DFT results

r2SCAN predicts that Ga2GeO4F2 (space group Pnma) has a density of states effective mass for electrons of 0.34 mₑ, a N_C (300 K) of 5e+18 per cm³, an energy separation to the next conduction band of 2.05 eV, a hole effective mass m_h* of 2.6 mₑ, a hole DOS mass m_dh of 3.1 mₑ and a VB effective density of states at 300 K of 1.4e+20 per cm³.
r2SCAN predicts that Pb2CuNpO6 (space group C2/m) has a density of states effective mass for electrons of 6.0 mₑ, a N_C (300 K) of 3.7e+20 per cm³, a ΔE to next CB (same spin) of 0.58 eV, a hole effective mass m_h* of 3.1 mₑ, a hole DOS mass m_dh of 2.8 mₑ and a VB effective density of states at 300 K of 1.2e+20 per cm³.
r²SCAN+rVV10 predicts that C3H9Br3P2 (space group P21/c) has a density of states effective mass for electrons of 3.2 mₑ, a N_C (300 K) of 1.5e+20 per cm³, an energy separation to the next conduction band of 0.00 eV, a hole effective mass m_h* of 2.1 mₑ, a hole DOS mass m_dh of 4.1 mₑ and a VB effective density of states at 300 K of 2.1e+20 per cm³.
r²SCAN+rVV10 predicts that HgGaSCl (space group P3m1) has a density of states effective mass for electrons of 0.26 mₑ, a N_C (300 K) of 3.4e+18 per cm³, an energy separation to the next conduction band of 2.27 eV, a hole effective mass m_h* of 0.63 mₑ, a hole DOS mass m_dh of 1.1 mₑ and a VB effective density of states at 300 K of 2.8e+19 per cm³.